Calculated properties

Calculations on BN(110) [F-43m] (12.7 Å film) with PBE0@PBE yield an electron affinity χ of 3.28 eV. Experimentally, BN (cubic, F-43m) has an electron affinity of -0.3 eV.
With DFT-PBEsol, we obtain for HgZnSeTe [P3m1] an enthalpy of formation of -0.32 eV atom⁻¹.
Calculations on the neutral Vac_Pd defect (next to 6 In and 3 Lu) in LuPdIn [P31m] (27-atom cell, from the pure elements) with PET-OMAD-S (machine-learned potential) yield a defect formation enthalpy ΔH_f of 1.29 eV.
Calculations on O substituting for B (site 3 of 3) in hP12-WB2 [P63/mmc] (1 in 32) with DFT-PBEsol yield a N(E) within ~0.4 eV of E_F of 0.308 states/eV per atom.
Calculations on HfGeZrTiO8 [P2] with MACE-MPA-0 (machine-learned potential) yield a volume per atom of 12.9 Å³ per atom.
With DFT-PBE, we obtain for ZrRuP [P31m] a length of lattice vector a of 6.472 Å and a cell parameter along the c axis of 3.812 Å.
Calculations on the (11-20) surface of NaAuSe [P63/mmc] (8.8 Å film) with PET-OMAD-S (machine-learned potential) yield a surface energy σ of 0.14 J/m^2.
Calculations on CsSrBr3(001) [Pnma] (16.2 Å film) with DFT-PBEsol yield an electron affinity χ of 2.36 eV.
With hybrid DFT (HSE06), we obtain for ordered LiCl0.5I0.5 [R-3m] a calculated lowest direct bandgap of 4.413 eV.
Calculations on B1 LiCl(110) (12.6 Å film) with HSE06@PBE yield a calculated bandgap of 6.37 eV. Measurements on bulk LiCl (rock-salt, Fm-3m) find a band gap of 9.5 eV (approximate).
With MACE-MPA-0 (machine-learned potential), we obtain for KInGa2 [Fm-3m] (remark: doubtful: the cell and its end members may not have kept one structure) a KIn3–KGa3 mixing energy (Fm-3m endmembers as reference) of -27.36 meV per atom.
With DFT-PBE, we obtain for Pb3C2Ge [C222_1] an enthalpy of formation of 1.12 eV atom⁻¹.